compound  symmetry  method  remark  highest phonon wavenumber at q = 0 (without LO–TO splitting) [1/cm]
MoTiC  P3m1  PET-OMat-S (machine-learned potential)  without LO-TO splitting  680
CdCo<sub>2</sub>Si  P4/mmm  DFT-PBE  without LO-TO splitting  366
GaInNAs  R3m  DFT-PBE  without LO-TO splitting  522
Pb<sub>6</sub>S<sub>5</sub>Se  P-3m1  DFT-PBEsol  without LO-TO splitting  230
PbCdSSe  R3m  MACE-MPA-0+D3(BJ) (machine-learned potential)  without LO-TO splitting  206
Al<sub>2</sub>NiRu  P4/mmm  DFT-PBE  without LO-TO splitting  372
Ni<sub>3</sub>Pd<sub>2</sub>  C2/m  PET-OMat-S (machine-learned potential)  without LO-TO splitting  248
Sn<sub>3</sub>CdO<sub>4</sub>  Amm2  DFT (LDA)  without LO-TO splitting  530
In<sub>4</sub>AuIr  R-3m  PET-MAD-S 1.6 (machine-learned potential)  without LO-TO splitting  152
NbTa<sub>2</sub>Si<sub>6</sub>  C222  PET-MAD-S 1.6 (machine-learned potential)  without LO-TO splitting  391
Ga<sub>5</sub>P<sub>4</sub>As  Cm  MACE-MPA-0+D3(BJ) (machine-learned potential)  without LO-TO splitting  370
Sn2GeSeTe2  P21/m  SevenNet-0 (machine-learned potential)  without LO-TO splitting  166
InCuSTe  R3m  DFT-PBEsol  without LO-TO splitting  269
TiSc<sub>2</sub>SiO<sub>7</sub>  Cm  rigid-ion Morse (force field)  without LO-TO splitting  1001
Ru<sub>2</sub>NbTa  P4/mmm  PET-MAD-S 1.6 (machine-learned potential)  without LO-TO splitting  193
ZrHf<sub>3</sub>  P-6m2  PET-OMat-S (machine-learned potential)  without LO-TO splitting  127
NbTi<sub>2</sub>N<sub>3</sub>  Immm  MACE-MPA-0 (machine-learned potential)  without LO-TO splitting  522
AlIn<sub>2</sub>Sc<sub>2</sub>N<sub>5</sub>  Imm2  SevenNet-0 (machine-learned potential)  without LO-TO splitting  593
Cu<sub>2</sub>Ni<sub>2</sub>Co  I4/mmm  EAM (force field)  without LO-TO splitting  296
Ag<sub>2</sub>Li<sub>2</sub>Cl<sub>3</sub>Br  R3m  DFT-PBEsol  without LO-TO splitting  347
Ag2ZnSiSe4  I-4  DFT-PBE  without LO-TO splitting  372
AlInO<sub>3</sub>  R3c  DFT-PBEsol  without LO-TO splitting  677
TiHfSr<sub>2</sub>O<sub>6</sub>  I4/m  DFT-PBE  without LO-TO splitting  796
Pb<sub>2</sub>SnSi<sub>3</sub>Ge<sub>6</sub>  P31m  MACE-MPA-0+D3(BJ) (machine-learned potential)  without LO-TO splitting  318
Zr<sub>2</sub>HfCN<sub>2</sub>  Imm2  PET-OMAD-S (machine-learned potential)  without LO-TO splitting  605
AlIn<sub>4</sub>P<sub>3</sub>As<sub>2</sub>  R3m  PET-OMat-S (machine-learned potential)  without LO-TO splitting  415
CdSnSb2  R3m  PET-OMAD-S (machine-learned potential)  without LO-TO splitting  186
NiFeMn  I4mm  PET-OMat-S (machine-learned potential)  not the ground state; without LO-TO splitting  241
FeNiSi2  Pmn21  DFT-PBEsol  without LO-TO splitting  497